Calculated properties

With RPBE//r2SCAN+rVV10, we obtain for the reaction Ru(acac)2(CO)2 → Ru(acac)2(CO)* + CO* (Ru(acac)2(CO)2 = bis(acetylacetonato)dicarbonylruthenium) on bare Pt(111) (1.67 nm² cell) (remark: r2SCAN+rVV10 missed its lab check on barriers; the adsorbed molecule has a nearly broken bond) a transition-state energy relative to the adsorbed state of 0.81 eV. With r2SCAN+rVV10, we obtain for W(CO)6 adsorbed on a full inhibitor layer of aniline (bound by aniline → C6H6N* + ½ H2; 4.5 per nm²) on TiN (100), bare (A = 1.78 nm² per cell) (remark: its electronic state is in doubt) a shortest carbon–hydrogen distance, from the molecule to an inhibitor of 2.56 Å, a precursor W height relative to the top of the undisturbed layer (highest heavy atom) of 3.9 Å and a net QTAIM (Bader) charge of the adsorbed species of -0.02 e. With transition-state theory on optB88-vdW//r2SCAN+rVV10, we obtain for the reaction O-H* + Mn(iPr-amd)2 → O-Mn(iPr-amd)* + HiPr-amd (Mn(iPr-amd)2 = bis(N,N'-diisopropylacetamidinato)manganese) on amorphous SiO₂ with 4.1 OH/nm² (1.45 nm² supercell, gas pressure 10 Pa) (remark: not checked against measurements; an upper limit; one patch of a glass that a learned potential made; the slab has a lower form) a −k_B d ln k_des/d(1/T) of the gaseous product at 250 °C of 1.89 eV and a log10 k_des (k_des in s⁻¹) for the gaseous product at 250 °C of 1.6. Calculations on the reaction [C3H2N2]H* + Hf(NMe2)4 → [C3H2N2]Hf(NMe2)3* + HNMe2 (Hf(NMe2)4 = tetrakis(dimethylamido)hafnium) at a full inhibitor layer of imidazole (bound by imidazole → C3H3N2* + ½ H2; 6.1 per nm²), less one molecule per cell, on clean W(110) (A = 1.48 nm² per cell) with r2SCAN+rVV10 yield a q_B(reacting H, TS) from Bader charge analysis of 0.47 e and a q_B(reacting Hf, TS) from Bader charge analysis of 2.43 e.